Compound	Symmetry	System	Functional	Remark	Result
Fr2Se3	Cmc21	-	DFT (PBEsol)	-	electron effective mass m* 0.47 m_e
CoMoP2	P63/mmc, no. 194	(11-20) facet, slab thickness = 8.2 Å	PBEsol+DMFT	-	long-time d-shell moment in the paramagnet (maximum over sites) 0.384 μB; largest instantaneous d-electron local moment 1.838 μB; quasiparticle mass renormalisation 1.258
GaBNP	Pmc21	Si substituting for B, 1 in 8	r2SCAN meta-GGA	-	cell length a 3.273 Å; cell parameter along the b axis 5.812 Å; unit cell dimension c 5.123 Å; average distance from the impurity site to the 2 nearest atoms 1.776 Å; ΔV/V (per-atom volumes) 3.149 %
Y2CuGa	P4/mmm, no. 123	Li atom occupying a Ga lattice site (LiGa), 1/8 substitution	r2SCAN meta-GGA	-	cell length a 3.499 Å; unit cell dimension c 7.175 Å; average distance from the impurity site to the 14 nearest atoms 3.267 Å; ΔV/V (per-atom volumes) 0.472 %
AlGaSSe2	Cc, no. 9	-	DFT (PBEsol)	doubtful: it relaxed to a cell whose proportions differ from the given one's by over 8%	direction-averaged hole mass m_h (harmonic mean) 1.087 m_e; Hill shear modulus 20.64 GPa; polycrystalline Young's modulus (Hill) 50.94 GPa; highest zone-center phonon frequency of the computed cell 471.5 cm⁻¹; alloy formation enthalpy from the Imm2 parent compounds Ga2SSe2 and Al2SSe2 2.556 meV/atom; ν (Hill average) 0.234
Hf3Ti3C2N4	P3m1, no. 156	W atom occupying a Hf lattice site (WHf) (site 3 of 3), 1/12 substitution	DFT (PBEsol)	-	ΔE_sub 2.40 eV
Mg4Se3S	Pm-3m, no. 221	-	DFT (PBEsol)	-	average volume per atom 19.5 Å³ per atom
Li2HfTiRh2Pb2	P-4m2, no. 115	-	r2SCAN meta-GGA	-	absorption edge at α = 10 μm⁻¹ 1.594 eV; optical reflectivity at a wavelength of 589 nm 55.16 %; refractive index at a wavelength of 589 nm 5.321; extinction coefficient at 589 nm 2.742; refractive index at a wavelength of 193 nm 1.170; extinction coefficient at 193 nm 2.431
ScPd2Zn3	P6/mmm, no. 191	-	PET-MAD-S 1.6 (machine-learned potential)	-	compression modulus 107 GPa
1T-tantalum disulphide	-	Pb atom occupying a Ta lattice site (PbTa), 5.56% Pb doping	optB88-vdW	doubtful: the cells may differ in a second way, such as a distortion that only some of them made, so their differences needn't come from the stated change	DOS near E_F (about ±0.4 eV) 0.389 states/eV per atom
calcium metaniobate	C2/m, no. 12	(010) facet, slab thickness = 7.6 Å	DFT-LDA	-	ionization energy 6.96 eV
InAlBSb3	Imm2, no. 44	neutral Al-site vacancy (VAl), 30 atoms per supercell, pure elements as reference	r2SCAN+SOC	doubtful: it includes the strain energy of another functional's geometry	E_form 1.64 eV
Y6VO12	R-3, no. 148	neutral Y-site vacancy (v_{Y}), 38 atoms per supercell, pure elements as reference	HSE06 hybrid DFT	doubtful: it includes the strain energy of another functional's geometry	E_form 12.58 eV
InGaTe2	-	neutral Ga vacancy in a sheet, 36-atom cell	HSE06 hybrid DFT	-	calculated largest energy gap near the Fermi level 1.288 eV; calculated gap between the highest occupied and lowest unoccupied levels 0.000 eV
Ta4Cu3	P6/mmm	-	DFT (PBEsol)	-	compression modulus 204 GPa
B11 TiAg	P4/nmm	Au substituting for Ti, 1 in 16	r2SCAN+SOC	-	DOS near E_F (about ±0.4 eV) 0.608 states/eV per atom
ScZrTiAl	P4/nmm, no. 129	-	DFT-LDA	-	DOS near E_F (about ±0.4 eV) 1.067 states/eV per atom
HfSTe	P2/m, no. 10	two-dimensional crystal, N = 2 layers	DFT (PBEsol)	-	calculated energy gap 0.00 eV
HNiOCl	P63mc, no. 186	(11-20) facet, slab thickness = 5.0 Å	HISS	-	total magnetic moment per atom 0.50 μB per atom
Pd3In	Pm-3m, no. 221	Bi atom occupying a Pd lattice site (BiPd), 1/24 substitution	TM	-	DOS near E_F (about ±0.4 eV) 0.502 states/eV per atom
CaMg5As4	P-3m1, no. 164	In atom occupying a Mg lattice site (InMg) (site 1 of 3), 1/35 substitution	HSE06+SOC	-	calculated largest energy gap near the Fermi level 0.476 eV; total spin moment per cell 0.999 μB; largest local spin magnetic moment μ_spin 0.279 μB; maximum absolute site-resolved orbital moment m_orb 0.000 μB
PbCdI4	C2/m, no. 12	In atom occupying a Cd lattice site (InCd), 1/6 substitution	r2SCAN+rVV10	doubtful	total spin moment per cell 0.500 μB; largest local spin magnetic moment μ_spin 0.176 μB
Cu2AlTeSe2	Cmc21, no. 36	(100) facet, slab thickness = 11.8 Å	HSE06 hybrid DFT	doubtful: it includes the strain energy of another functional's geometry	surface energy γ 0.25 J m⁻²
LaInAl	P-6m2, no. 187	-	PET-OMat-S (machine-learned potential)	without LO-TO splitting	highest optical phonon frequency at Γ 256 cm⁻¹